Q: What does r2SCAN meta-GGA give for Sn4Au2Pd2Sr3 in Immm, #71?
A: The Au-site V_zz is 32.4 ×10²¹ V/m² and the asymmetry parameter of the electric field gradient at Au is 0.37.

Q: What does r2SCAN meta-GGA give for BaAgAu2Zn2 in P-3m1?
A: The Au-site V_zz is 18.0 ×10²¹ V/m², the asymmetry parameter of the electric field gradient at Au is 0.00, the magnitude of C_Q(Au) is 238 MHz and the maximum gold nuclear quadrupole resonance (NQR) frequency is 119 MHz.

Task: estimate the r2SCAN meta-GGA result for Sn4PtPdLa2 in Pm, #6.
Answer: Pt-site V_zz -4.16 ×10²¹ V/m² and asymmetry parameter of the electric field gradient at Pt 0.39

Task: estimate the r2SCAN meta-GGA result for AuGe in P6_3/mmc, #194.
Answer: Au-site V_zz -8.29 ×10²¹ V/m², asymmetry parameter of the electric field gradient at Au 0.00, magnitude of C_Q(Au) 110 MHz and maximum gold nuclear quadrupole resonance (NQR) frequency 54.9 MHz

Task: estimate the r2SCAN meta-GGA result for Au4AgPd4 in I4/mmm, #139.
Answer: Au-site V_zz -3.07 ×10²¹ V/m², asymmetry parameter of the electric field gradient at Au 0.57, magnitude of C_Q(Au) 40.6 MHz and maximum gold nuclear quadrupole resonance (NQR) frequency 21.3 MHz

Task: estimate the r2SCAN+rVV10 result for HgSbAs in P3m1, #156.
Answer: Hg-site V_zz -8.85 ×10²¹ V/m², asymmetry parameter of the electric field gradient at Hg 0.00, magnitude of C_Q(Hg) 82.8 MHz and maximum mercury nuclear quadrupole resonance (NQR) frequency 41.4 MHz

Task: estimate the r2SCAN+rVV10 result for BiTl2SbTe4 in P2/m, #10.
Answer: Bi-site V_zz -0.99 ×10²¹ V/m², asymmetry parameter of the electric field gradient at Bi 0.93, magnitude of C_Q(Bi) 10.1 MHz, maximum bismuth nuclear quadrupole resonance (NQR) frequency 1.56 MHz, Sb-site V_zz -0.82 ×10²¹ V/m² and asymmetry parameter of the electric field gradient at Sb 0.82

Q: What does r2SCAN meta-GGA give for CsIrWO6 in Imma?
A: The Ir-site V_zz is -32.0 ×10²¹ V/m² and the asymmetry parameter of the electric field gradient at Ir is 0.47.

Task: estimate the r2SCAN meta-GGA result for Pt3Ir2Rh4 in C2/m, #12.
Answer: Ir-site V_zz -1.70 ×10²¹ V/m², asymmetry parameter of the electric field gradient at Ir 0.49, magnitude of C_Q(Ir) 33.6 MHz and maximum iridium nuclear quadrupole resonance (NQR) frequency 17.5 MHz

Task: estimate the r2SCAN meta-GGA result for CuPt2Si4 in R-3m, #166.
Answer: Pt-site V_zz 1.88 ×10²¹ V/m² and asymmetry parameter of the electric field gradient at Pt 0.00

Task: estimate the r2SCAN meta-GGA result for IrRhFe3 in Cmcm, #63.
Answer: Ir-site V_zz 1.50 ×10²¹ V/m², asymmetry parameter of the electric field gradient at Ir 0.08, magnitude of C_Q(Ir) 29.5 MHz and maximum iridium nuclear quadrupole resonance (NQR) frequency 14.8 MHz

Task: estimate the r2SCAN meta-GGA result for Al2IrRhFe2Zr2 in P-4m2, #115.
Answer: Ir-site V_zz -0.75 ×10²¹ V/m², asymmetry parameter of the electric field gradient at Ir 0.00, magnitude of C_Q(Ir) 14.7 MHz and maximum iridium nuclear quadrupole resonance (NQR) frequency 7.37 MHz

Task: estimate the r2SCAN meta-GGA result for ZrRuIrSn in I-4m2.
Answer: Ru-site V_zz 1.67 ×10²¹ V/m²

Q: What does r2SCAN meta-GGA give for HgMgS2 in Pmc2_1, #26?
A: The Hg-site V_zz is -2.71 ×10²¹ V/m² and the asymmetry parameter of the electric field gradient at Hg is 0.04.

Q: What does r2SCAN meta-GGA give for Ga2CuIr4Sc in P4/mmm, #123?
A: The Ir-site V_zz is -4.47 ×10²¹ V/m² and the asymmetry parameter of the electric field gradient at Ir is 0.55.

Task: estimate the r2SCAN meta-GGA result for Pd6AuSn2 in C2/m.
Answer: Au-site V_zz -2.71 ×10²¹ V/m², asymmetry parameter of the electric field gradient at Au 0.75, magnitude of C_Q(Au) 35.8 MHz and maximum gold nuclear quadrupole resonance (NQR) frequency 19.5 MHz